MACE-MPA-0 (machine-learned potential) run on CuZnO2 (space group R3m) finished: bulk modulus = 126 GPa
DFT (PBE) run on CoNiAs2 (space group #164), under uniaxial strain of -0.8% in the [11-20] direction finished: density of states within about 0.2 eV of the Fermi level = 0.673 states/eV per atom, mean Fermi velocity = 4.357 10⁵ m/s, energy relative to the unstrained cell = 0.324 meV/atom, uniaxial stress, positive in tension = -0.996 GPa
MACE-MPA-0 (machine-learned potential) run on CeOSe (space group #216) (remark: without LO-TO splitting) finished: highest zone-center phonon = 210 cm⁻¹
AM05 run on Pb2HfSnO6 (space group I4mm), at 4 GPa finished: electron effective mass = 0.30 electron masses
optB88-vdW run on HfTi4Se10 (space group #164), under biaxial strain of -2.4% in the (0001) plane finished: volume = 22 Å³ per atom
DFT (PBEsol) run on CaCd2P2 (space group #164), under uniaxial strain of -1.6% in the [11-20] direction finished: energy relative to the unstrained cell = 2.023 meV/atom, uniaxial stress, positive in tension = -1.748 GPa
rev-vdW-DF2 run on SbBN2 (space group #187) finished: density = 4.502 g/cm³, mean distance to the nearest neighbour = 1.871 Å, lattice constant a = 3.054 Å, lattice constant c = 22.00 Å, mean distance from the Sb site to its 3 nearest neighbours = 1.978 Å
DFT (PBE) run on InAlAsN (space group #25), under biaxial strain of +0.75% in the (001) plane finished: lattice constant a = 3.321 Å, lattice constant b = 4.072 Å, lattice constant c = 5.597 Å, density = 5.062 g/cm³, mean distance to the nearest neighbour = 2.151 Å, shortest distance from Al to its first shell of neighbours = 1.909 Å